DFT results

rev-vdW-DF2 predicts that outdiffusion of hydrogen at the RuAl(100) surface with Al termination (areal density 1.4 H atoms/nm², from the strongest binding site no more than 2.15 Å below the surface to the strongest one on it) (remark: not checked against measurements; has an imaginary mode, so a lower structure may lie near) has an overall activation barrier E_a (not ZPE-corrected) of 0.55 eV, a zero-point vibrational energy (ZPVE) correction to the barrier height of 0.07 eV and a rate prefactor ν at 300 °C of 1.9e+11 s⁻¹.
rev-vdW-DF2//r²SCAN+rVV10 gives the reaction O-SiMe2(NMe2)* + OH → O-SiMe2(NMeCH2)* + H2O (hydrogen abstraction by a radical; following O-H* + SiMe2(NMe2)2 → O-SiMe2(NMe2)* + HNMe2; the grafted Si is bonded to one O of the surface) on alpha-cristobalite SiO2 (101) surface, single silanol coverage 4.9 /nm² (surface cell area 1.63 nm²) (remark: not checked against measurements; no saddle was found) an E_a,overall incl. desorption (largest energy increase from any state to a later one) of 0.26 eV.